DFT results

When LiW6Se8 (R-3) is calculated with PBEsol, the electronic density of states near the Fermi level (within about 0.4 eV) is 0.524 states/eV per atom. We ran PBEsol on AlPO4 (I-4) and found that its effective mass of electrons is 0.57 m_e. We ran PBE on AgAlSSe (R3m) (under biaxial strain of +3% in the (0001) plane, other dimensions fixed) (remark: without LO-TO splitting) and found that its maximum zone-center phonon frequency (no LO-TO splitting) is 486 cm-1. We ran PBEsol on NaGaF4 (Cmcm) and found that its effective mass of electrons is 0.67 m_e. We ran PBE on CoZn (P-6m2) (+1.5% biaxial strain in the (0001) plane) and found that its electronic density of states near the Fermi level (within about 0.2 eV) is 1.151 states/eV per atom, its average vF is 2.537 10⁵ m/s, its spin polarization around the Fermi energy is -68.09 %, its maximum atom-resolved spin moment is 1.436 Bohr magnetons, its energy relative to the unstrained structure is 4.730 meV atom⁻¹ and its avg. in-plane stress (+ = tension) is 3.900 GPa. When TiZr2Al (Fm-3m) is calculated with PBE (remark: not the ground state), the atomic volume is 20.0 Å3/atom. We ran Stillinger-Weber (force field) on Zn6SeS2Te3 (P31m) and found that its atomic volume is 24.7 Å3/atom. When In4As3P (P-43m) is calculated with r²SCAN, the calculated min. direct gap is 0.305 eV.